Calculated properties

compound, system, functional, remark, result
Si(100)-(2×1):Cl with one Cl per dimer atom, "etch step Cl2(g) → Cl (on the site's neighbour Si) + Cl (on the site's own Si), with the surface's Si-Si parted (the first reaction of Cl2 near the Si-O back bond of (*O)(*Si)(*SiCl)SiCl; O inserted in one of its back bonds), lateral cell size: 1.18 nm²", transition-state theory on HSE06-D3(BJ)//r2SCAN+rVV10 with a ωB97M-V cluster correction, r2SCAN+rVV10 missed its lab check on barriers; another bond may react more easily, "common logarithm of the rate in s⁻¹ per empty site for crossing the barrier from the gas at 1 Torr and 25 °C -12.1; common logarithm of the rate in s⁻¹ per empty site for crossing the barrier from the gas at 1 Torr and 250 °C -5.8; common logarithm of the rate in s⁻¹ per empty site for crossing the barrier from the gas at 1 Torr and 600 °C -2.4; log10 k (k in s⁻¹, reaction from the adsorbed state, 25 °C) -5.0; log10 k (k in s⁻¹, reaction from the adsorbed state, 250 °C) 2.2"
single-silanol-terminated (101) surface of α-cristobalite SiO2 with a hydroxyl density of 4.9 nm⁻², "etch step (*O)2TiF2 + H2O(g) → (*O)TiF2(OH) + *OH (H2O breaking the Ti-O back bond; once the site has reacted with 1 HF; Ti in place of the reacting Si atom; the site also has a dative bond to *OH), lateral cell size: 1.63 nm²", transition-state theory on RPBE//r2SCAN+rVV10, r2SCAN+rVV10 missed its lab check on barriers, common logarithm of the rate in s⁻¹ per empty site for crossing the barrier from the gas at 1 Torr and 25 °C -12.9; common logarithm of the rate in s⁻¹ per empty site for crossing the barrier from the gas at 1 Torr and 250 °C -6.7; common logarithm of the rate in s⁻¹ per empty site for crossing the barrier from the gas at 1 Torr and 600 °C -3.2
Cl-terminated Si(001)-(2×1), "reaction GeH2(g) + Cl* → GeH2Cl* (insertion in a surface bond) at a surface Ge atom next to Ge, 2.36 nm² simulation cell", transition-state theory on HSE06-D3(BJ)//r2SCAN+rVV10, not checked against measurements; a barrierless path may exist, "lg(r/s⁻¹) per free surface site, gas → TS, 1 Torr, 600 °C 4.1; lg(r/s⁻¹) per free surface site, gas → TS, 1 Torr, 800 °C 3.7; lg(r/s⁻¹) per free surface site, gas → TS, 1 Torr, 1000 °C 3.5; log10 of the surface reaction rate constant in s⁻¹, starting from the adsorbed state, at 400 °C 11.8; log10 of the surface reaction rate constant in s⁻¹, starting from the adsorbed state, at 600 °C 12.0; log10 of the surface reaction rate constant in s⁻¹, starting from the adsorbed state, at 800 °C 12.0"
"GaN(10-10) with NH2 on every surface Ga and H on every surface N, one per atom", "reaction N-GaMe2* + H → N-GaMe(CH2)* + H2 (hydrogen abstraction by a radical; following N-H* + GaMe3 → N-GaMe2* + CH4; the grafted Ga is bonded to one N and one NH2 of the surface), 0.99 nm² simulation cell", transition-state theory on RPBE//r2SCAN+rVV10, not checked against measurements, "lg(r/s⁻¹) per free surface site, gas → TS, 1 Torr, 100 °C 3.1; lg(r/s⁻¹) per free surface site, gas → TS, 1 Torr, 200 °C 3.5; lg(r/s⁻¹) per free surface site, gas → TS, 1 Torr, 300 °C 3.8; lg(r/s⁻¹) per free surface site, gas → TS, 1 Torr, 400 °C 4.0"
4H-SiC (0001) surface with the remaining sites H-covered, "reaction SiH2(g) + CH3* → CH2(SiH3)* (insertion in a surface bond) at a surface Si atom, H bonded to a neighbouring Si, A = 0.98 nm² per cell", transition-state theory on ωB97M-V//r2SCAN+rVV10 with a CCSD(T) cluster correction, not checked against measurements; a structure isn't fully relaxed, "lg(r/s⁻¹) per free surface site, gas → TS, 1 Torr, 1100 °C -0.3; lg(r/s⁻¹) per free surface site, gas → TS, 1 Torr, 1350 °C 0.3; lg(r/s⁻¹) per free surface site, gas → TS, 1 Torr, 1600 °C 0.7"
Ge(110) with H termination away from the reaction site, "reaction SiCl4(g) → SiCl3* + Cl* (dissociative adsorption) at two bonded surface atoms (bare Ge and bare Ge), 1.36 nm² simulation cell", transition-state theory on HSE06-D3(BJ)//r2SCAN+rVV10 with a ωB97M-V cluster correction, r2SCAN+rVV10 missed its lab check on barriers, "lg(r/s⁻¹) per free surface site, gas → TS, 1 Torr, 300 °C -1.0; lg(r/s⁻¹) per free surface site, gas → TS, 1 Torr, 400 °C -0.6; lg(r/s⁻¹) per free surface site, gas → TS, 1 Torr, 500 °C -0.3; log10 of the surface reaction rate constant in s⁻¹, starting from the adsorbed state, at 300 °C 6.0; log10 of the surface reaction rate constant in s⁻¹, starting from the adsorbed state, at 400 °C 6.8; log10 of the surface reaction rate constant in s⁻¹, starting from the adsorbed state, at 500 °C 7.5"
clean Si(001)-2×1 with a single P atom immediately beneath the site, "reaction SiH2Cl2(g) → SiHCl2* + H* (dissociative adsorption) at the two atoms of one dimer (bare Si and bare Si), 2.36 nm² simulation cell", transition-state theory on rev-vdW-DF2//r2SCAN+rVV10, r2SCAN+rVV10 missed its lab check on barriers, "lg(r/s⁻¹) per free surface site, gas → TS, 1 Torr, 400 °C 1.1; lg(r/s⁻¹) per free surface site, gas → TS, 1 Torr, 600 °C 1.2; lg(r/s⁻¹) per free surface site, gas → TS, 1 Torr, 800 °C 1.3; lg(r/s⁻¹) per free surface site, gas → TS, 1 Torr, 1000 °C 1.4; log10 of the surface reaction rate constant in s⁻¹, starting from the adsorbed state, at 400 °C 9.9; log10 of the surface reaction rate constant in s⁻¹, starting from the adsorbed state, at 600 °C 10.4"
β-Si3N4(0001) surface with 6.0 NH2 groups and 6.0 NH groups per nm², "etch step (*N)2(*NH)SnF + HF(g) → (*N)2SnF2···*NH2 (HF adding across the Sn-N back bond (to *NH); Sn in place of the reacting Si atom), lateral cell size: 1.50 nm²", transition-state theory on HSE06-D3(BJ)//r2SCAN+rVV10 with a CCSD(T) cluster correction, r2SCAN+rVV10 missed its lab check on barriers; the saddle may be that of another motion, "common logarithm of the rate in s⁻¹ per empty site for crossing the barrier from the gas at 1 Torr and 250 °C 0.7; common logarithm of the rate in s⁻¹ per empty site for crossing the barrier from the gas at 1 Torr and 600 °C 1.3; log10 k (k in s⁻¹, reaction from the adsorbed state, 25 °C) -2.1; log10 k (k in s⁻¹, reaction from the adsorbed state, 250 °C) 4.0; log10 k (k in s⁻¹, reaction from the adsorbed state, 600 °C) 7.3"